DFT results

SrSn3 [R-3m], isolated Cu impurity / DFT-r2SCAN (remark: it replaces Sn) / solution energy E_sol at solute saturation: 0.70 eV / ΔV: -3.3 Å³ per solute atom
perovskite SrIrO3, isolated Bi impurity / DFT-r2SCAN (remark: it replaces Sr) / solution energy E_sol at solute saturation: 0.62 eV / ΔV: 0.8 Å³ per solute atom
Ir2Si [Pnma], isolated Ga impurity / DFT-r2SCAN (remark: it replaces Si) / solution energy E_sol at solute saturation: -0.09 eV / ΔV: 1.6 Å³ per solute atom
orthorhombic cobalt diselenide [Pnnm], isolated Mn impurity / DFT-r2SCAN (remark: it replaces Co) / solution energy E_sol at solute saturation: 0.93 eV / ΔV: 1.4 Å³ per solute atom / magnetic moment of the solute atom: -1.6 Bohr magnetons
Zr3V3C [Fd-3m], isolated Hf impurity / DFT-r2SCAN (remark: it replaces Zr) / solution energy E_sol at solute saturation: 0.02 eV / ΔV: 0.5 Å³ per solute atom
tantalum digermanide (TaGe2) [P6222], isolated Zn impurity / DFT-r2SCAN (remark: it replaces Ge) / solution energy E_sol at solute saturation: -0.08 eV / ΔV: -0.7 Å³ per solute atom
copper germanium sulfide (Cu2GeS3) [Imm2], isolated Sc impurity / DFT-r2SCAN (remark: it replaces Ge) / solution energy E_sol at solute saturation: 0.92 eV / ΔV: 7.0 Å³ per solute atom
TaW7 [Im-3m], isolated Al impurity / DFT-r2SCAN (remark: it replaces W) / solution energy E_sol at solute saturation: 0.67 eV / ΔV: -1.1 Å³ per solute atom